Q: What does HSE06 give for oxygen vacancy near the HfO2/Ge(001) interface (0.2 Å into the amorphous HfO2 from interface 2, the lower (001) face of Ge against HfO2, at a site bonded to 2 Ge + 1 Hf) (remark: one site in one model; the carrier is trapped on other atoms nearby; this method missed its lab check)?
A: The isotropic HFCC (73Ge) of the atom with the largest spin population, charge state +1 is -224.5 MHz.

Task: estimate the HSE06 result for a Ge dangling bond (backed by two Ge and one O) with added O near the interface of GeO2 on Ge(001) (0.8 Å into the Ge from interface 1) (remark: one site in one model; the passivant also bonds to other atoms; this method missed its lab check).
Answer: isotropic HFCC (73Ge) of the atom with the largest spin population, charge state 0 -297.7 MHz

Q: What does HSE06 give for a Ge dangling bond (backed by two Si and one Ge) with N in place of the Ge near the interface of SiO2 on relaxed Si0.5Ge0.5(001) (0.5 Å deep in Si0.5Ge0.5, measured from interface 2) (remark: one site in one model; this method missed its lab check)?
A: The isotropic HFCC (73Ge) of the atom with the largest spin population, charge state -1 is -209.7 MHz.

Task: estimate the HSE06 result for a Ga DB (3 N back-bonds) with Ge on the Ga site, SiO2 on polar Al0.25Ga0.75N, near-interface (cation-polar (0001) Al0.25Ga0.75N/SiO2 interface #1, site 0.5 Å into Al0.25Ga0.75N) (remark: one site in one model; this method missed its lab check).
Answer: isotropic HFCC (73Ge) of the atom with the largest spin population, charge state +1 -647.3 MHz